Computed values

At the PBE+D3 level, tetragonal lanthanum lutetium aluminum oxide (LaLuAl2O6) (space group No. 121) shows a calculated band gap of 3.9 eV. According to PBE, TiNiSi-type CoMnSi has a DOS near E_F (about ±0.4 eV) of 0.650 states/eV per atom, a spin polarization near the Fermi level of -24.78 % and a largest local magnetic moment (spin contribution) of 2.932 μ_B. In experiments on CoMnSi (Pnma), the ordered moment is 2.6 μB (TiNiSi type, for Mn). According to PET-OMat-S (machine-learned potential), orthorhombic Mg-Fe-Pd compound MgFePd (space group No. 74) has a lowest q = 0 optical phonon frequency ν_opt (minus sign if imaginary) of 83.46 cm⁻¹. At the PBEsol level, EuTiO3 (space group Pm-3m) (+0.5% biaxial strain in the (001) plane) shows a crystallographic density D_x of 7.002 g/cm^3, an avg. NN distance r_NN of 2.102 angstrom, a distance from europium to the closest atom in its first coordination shell of 2.746 angstrom, a maximum first-shell Eu–neighbour separation r_max of 2.756 angstrom and a strain perpendicular to the (001) plane of -0.292 %. Measurements on unstrained EuTiO3 (perovskite type, Pm-3m) find a density of 6.952 g/cm³ (X-ray cell volume). According to PBE+D3(BJ), HfSeTe (space group P2/m) (+1.2% uniaxial strain along [100]) has a volume of 27 Å^3/atom. At the PBE level, monoclinic ordered Sn0.5Si0.5O2 (space group No. 4) (6 GPa) shows a volume of 12 Å^3/atom. According to PBEsol, trigonal Co-Pd compound Co2Pd (space group No. 164) has a net spin moment of 1.3 Bohr magnetons per atom. According to PBEsol, 4H-ZnS (initial symmetry P63mc, configuration 1) has a bulk modulus B of 99 GPa. In the lab, ZnS (sphalerite, F-43m) shows a bulk modulus of 77.1 GPa (298 K, adiabatic). At the PET-OMat-S (machine-learned potential) level, orthorhombic ordered Ge0.8Si0.2 (space group No. 74) (ε_biax = -1.5% in the (001) plane) shows a volume of 23 Å^3/atom. At the r2SCAN level, orthorhombic manganese iron aluminum oxide (MnFeAlO4) (space group No. 62) shows a net spin moment of 0.0 Bohr magnetons per atom. According to SevenNet-l3i5 (machine-learned potential), rhombohedral titanium lead tin oxide (Ti2PbSnO6) (space group No. 148) (remark: without LO-TO splitting) has a top zone-centre optical mode of 616 cm⁻¹. At the PBE level, cubic cesium silver aluminum bromide (Cs2AgAlBr6) (space group No. 225) shows a bulk modulus B of 22 GPa. At the PBE+D3(BJ) level, hexagonal ReVS2Te2 (space group No. 187) shows a heat of formation of -0.3 eV per atom. At the PET-OMAD-S (machine-learned potential) level, orthorhombic In3As2Sb (space group No. 44) shows a heat of formation of -0.1 eV per atom. According to PBE, orthorhombic ZnCdSeS (space group No. 25) (ε_biax = -1% in the (001) plane) (remark: doubtful) has a mean electronic dielectric constant ε_∞ of 6.959. According to HSE06@PBE, orthorhombic GaTlSeTe (space group No. 69) (+2% [100] uniaxial strain) has a calculated minimum vertical band gap of 0.904 eV.